Computed values

- CaHg2Zn2S5 (space group R3m, No. 160): mBJ conduction-band effective mass 0.28 m_0
- Sr2AsCl (space group R-3m): GGA-PBEsol C13 19.26 GPa, C33 39.21 GPa, C44 18.88 GPa, Poisson's ratio (Voigt–Reuss–Hill average) 0.247, polycrystalline longitudinal sound velocity 3.776 km s⁻¹, polycrystalline shear wave velocity 2.189 km s⁻¹
- Mg4SSeTe2 (space group P3m1): GGA-PBEsol Debye temperature (elastic) 214.9 K
- InBN2 (space group P-4m2, No. 115): WC harmonic average of the effective mass of holes over crystal directions 0.292 m_0